Calculated properties

Q: What does SevenNet-l3i5 (machine-learned potential) give for a two-dimensional structure of Ba$_2$Cl$_2$P$_2$SnZr (remark: doubtful: the cell and its end members may not have kept one structure)?
A: The energy of mixing from BaSnPCl and BaZrPCl as such sheets is -75.09 meV/atom.